DFT results

PBEsol gives an Au-for-Cu substitution (site 2 of 4) in MnCu6Ga in Amm2 (1 out of 24) a near-Fermi-level density of states (DOS, window half-width ≈ 0.4 eV) of 0.411 states/eV per atom, a net spin magnetisation per cell of 0.069 Bohr magnetons and a largest atomic spin magnetic moment of 3.631 Bohr magnetons.
r²SCAN gives the (010) surface of In2Au2Sn in P21/m (4.7 Å film) a calculated Eg of 0.0 eV.
r²SCAN gives the (001) surface of SnO2 in Fd-3m (11.2 Å film) an electron affinity χ of 4.9 eV. Experiment gives SnO2 (P42/mnm) an electron affinity of 4.5 eV.
r²SCAN gives B-Nb2O5 a formation enthalpy of -3.0 eV per atom. In the lab, Nb2O5 (phase not stated) shows a formation enthalpy of -1940 kJ/mol, or -2.87 eV/atom (298 K).
HSE06 gives Sc3Cu in Immm a calculated Eg of 0.0 eV.
HISS predicts that Hf2NiC (110) in Cmcm (9.8-Å-thick slab) has an electron work function of 3.3 eV.
r²SCAN predicts that Lu substituting for Ba in BaCuN in P42/mmc (1 in 8) has an a-axis length of 3.761 Å, a c lattice constant of 7.968 Å, a doped-site bond distance d_avg, averaged over the 4 nearest neighbours of 2.316 Å and a relative change in volume per atom of -3.591 %.
LDA gives a S-for-Se substitution (site 1 of 2) in Ge5Se6 in C2/m (16.7% S doping) a near-Fermi-level density of states (DOS, window half-width ≈ 0.4 eV) of 0.401 states/eV per atom.